Sc2SbS (space group R-3m), Se substituting for S, 1 in 7 by r2SCAN-L -> electronic density of states near the Fermi level (within about 0.4 eV) 0.469 states/eV per atom
ScTiPd2 (space group P4/mmm), neutral Ti-on-Sc antisite, 32-atom cell by r2SCAN+rVV10+SOC -> electronic density of states near the Fermi level (within about 0.4 eV) 1.079 states/eV per atom
ScZr9In2 (space group P4/mmm, tetragonal), magnesium dopant on an indium site (MgIn), 1 out of 8 by r2SCAN+SOC -> electronic density of states near the Fermi level (within about 0.4 eV) 1.038 states/eV per atom
Cu2Al3 (space group P-3m1, trigonal) by MVS -> electronic density of states near the Fermi level (within about 0.4 eV) 0.213 states/eV per atom
CsMnVCl6 (space group P312), neutral H interstitial, 27-atom cell by HSE06 -> electronic density of states near the Fermi level (within about 0.4 eV) 0.071 states/eV per atom, spin polarization P close to the Fermi level 100 %, net magnetic moment of the simulation cell (spin only) 22 μ_B, maximum atom-resolved spin moment 4.598 μ_B
SrMgRh4 (space group F-43m, cubic), copper dopant on a rhodium site (CuRh), with 25% copper by MS2 -> electronic density of states near the Fermi level (within about 0.4 eV) 0.911 states/eV per atom
aluminium diboride (AlB2) (space group P6/mmm, hexagonal), silicon dopant on an aluminum site (SiAl), 1 out of 8 by HSE06 -> electronic density of states near the Fermi level (within about 0.4 eV) 0.112 states/eV per atom
Y4SiAs2Se (space group I-4m2), Bi substituting for Se, 1 in 8 by rev-vdW-DF2 -> electronic density of states near the Fermi level (within about 0.4 eV) 0.250 states/eV per atom
Sc5InAl2 (space group I4/mcm, tetragonal) by rev-vdW-DF2 -> electronic density of states near the Fermi level (within about 0.4 eV) 1.111 states/eV per atom
Zr3Fe2Rh (space group P4/mmm) by PBEsol -> electronic density of states near the Fermi level (within about 0.4 eV) 0.697 states/eV per atom, spin polarization P close to the Fermi level 27.28 %, maximum atom-resolved spin moment 0.717 μ_B
La2Rh3Zn (space group R-3m, rhombohedral), neutral hydrogen interstitial defect (H(i)), 24 atoms per supercell by BEEF-vdW -> electronic density of states near the Fermi level (within about 0.4 eV) 0.452 states/eV per atom
SnMoS2Se2 (space group P1, triclinic), chlorine dopant on a sulfur site (ClS) (site 1 of 4), 1 out of 12 by HISS -> electronic density of states near the Fermi level (within about 0.4 eV) 0.180 states/eV per atom
HfZrGe2 (space group R-3m), neutral Hf vacancy, 52-atom cell by r2SCAN -> electronic density of states near the Fermi level (within about 0.4 eV) 0.299 states/eV per atom
Sr2Ni2GeSi (space group P4mm, tetragonal) by PBEsol -> electronic density of states near the Fermi level (within about 0.4 eV) 0.722 states/eV per atom
Pt2Sn3 (space group P6_3/mmc, hexagonal) by mBEEF -> electronic density of states near the Fermi level (within about 0.4 eV) 0.302 states/eV per atom
La2AgAu3Sn4 (space group P-4m2), neutral La vacancy, 30-atom cell by PBEsol -> electronic density of states near the Fermi level (within about 0.4 eV) 0.410 states/eV per atom